Within HSE06, tetragonal PuNaCs₂Cl₆ (I4/m) is found to have a theoretical direct gap E_g^dir of 3.76 eV.

Within HSE06, monoclinic WNa₂F₇ (C2/c) is found to have a theoretical direct gap E_g^dir of 2.06 eV.